Simulation summary

## cubic perovskite BaFeO3, B on the O site (BO), site fraction 1/24
WC results
remark: doubtful: it includes the strain energy of another functional's geometry
substitution energy: -0.18 eV

## Cu2 La1 Sb2 in Cmme
r2SCAN-L results
density of states within about 0.4 eV of the Fermi level: 0.290 states/eV per atom

## Ag2PbSnCl6 in R3, Zn substituting for Ag (site 2 of 2), 25% Zn
DFT-HSE06 results
calculated widest gap near the Fermi level: 3.482 eV
calculated gap between filled and empty levels: 0.000 eV

## MgSc2Zn in P4mm, Ga substituting for Zn, 1 in 8
DFT-r2SCAN results
lattice constant a: 3.159 Å
lattice constant c: 8.454 Å
mean distance from the doped site to its 12 nearest neighbours: 2.976 Å
change in volume per atom: 0.038 %

## B2 Fe1 Mn1 in Amm2
r2SCAN+rVV10 results
energy of formation: -0.42 eV/atom

## MgPdGa in I4mm, (100) surface, 6.5 Å film
rMS-RPBEl results
remark: doubtful: it includes the strain energy of another functional's geometry
surface energy: 1.27 J/m2

## Bi2 F1 In1 O4 in C2/m, (010) face, t_film = 8.5 Å
SG4 results
remark: doubtful: it includes the strain energy of another functional's geometry
surface energy: 0.94 J/m2

## Cu2 Sn1 Sr1 in P6_3/mmc, (11-20) face, t_film = 8.8 Å
rev-vdW-DF2 results
density of states within about 0.2 eV of the Fermi level: 0.505 states/eV per atom

## Cu1 Na1 S4 Sn1 Zn1 in I-4
DFT (LDA) results
mean electron mass: 0.14 m_e

## Cr1 Cu6 O8 in Fm-3m, neutral missing Cu atom (VCu), 30-site supercell
DFT-PBEsol results
density of states within about 0.4 eV of the Fermi level: 0.409 states/eV per atom
spin polarisation near the Fermi level: 3.17 %
net spin moment of the cell: 4.337 μB
largest spin moment on one atom: 2.148 μB

## Ti5Co3 in P63/mcm, neutral O interstitial, 32-atom cell
DFT-r2SCAN results
density of states within about 0.4 eV of the Fermi level: 1.020 states/eV per atom

## Ge2 Si3 in C2/c
DFT-HSE06 results
shortest distance between two atoms other than H: 2.350 Å

## As4 Ga3 In5 P4 in Cm, Ru on the Ga site (RuGa) (site 2 of 3), site fraction 1/6
DFT-PBEsol results
remark: doubtful: the moment doesn't fit the electron count, so bands are partly filled on this k-mesh
calculated gap between filled and empty levels: 0.000 eV

## Co1 Ni2 Sr1 in R-3m, (11-20) face, t_film = 6.0 Å
DFT-PBEsol results
mean distance to the nearest neighbour: 2.433 Å
distance between the film's outermost nuclei: 4.209 Å
shortest distance between two atoms: 2.273 Å

## Mn1 Rh1 Te1 in F-43m, (110) face, t_film = 4.3 Å
DFT-PBEsol results
net moment: 1.33 μB/atom

## Al4 As4 In1 Sb1 in Imm2
DFT-PBEsol results
mean electron mass: 0.10 m_e